amorphous SiO2 with 4.1 Si-CH3 per nm², recoil ejection of Si(CH3)2 from the surface, kick along the outward normal to the group Si(CH3)2 as a whole, which has 2 Si-O bonds to the surface and whose Si lies 2.64 Å below the highest atom, 1.45 nm² cell at 0 K, one trajectory after a recoil of 15.83 eV by r²SCAN molecular dynamics (remark: a learned potential made the glass) => restoring force on Si(CH<sub>3</sub>)<sub>2</sub> at 72.18 fs 0.72 eV/Å, restoring force on Si(CH<sub>3</sub>)<sub>2</sub> at 89.35 fs 4.14 eV/Å, restoring force on Si(CH<sub>3</sub>)<sub>2</sub> at 116.35 fs -0.18 eV/Å, restoring force on Si(CH<sub>3</sub>)<sub>2</sub> at 150.71 fs 1.20 eV/Å, restoring force on Si(CH<sub>3</sub>)<sub>2</sub> at 189.79 fs -0.21 eV/Å, restoring force on Si(CH<sub>3</sub>)<sub>2</sub> at 233.27 fs 0.44 eV/Å